Calculated properties

When interstitial C near the interface of SiO2 on the polar faces of 4H-SiC (6.1 Å into the 4H-SiC from interface 2, the C face, (000-1), of 4H-SiC against SiO2, bonded to 1 C + 2 Si at charge +2, bonded to 4 Si at charge -2, Fermi level at the VBM of 4H-SiC, against graphite) is calculated with HISS (remark: one site in one model; a lower state of another sort isn't counted; not checked against measurements), the defect formation energy in charge state +2 is 3.76 eV.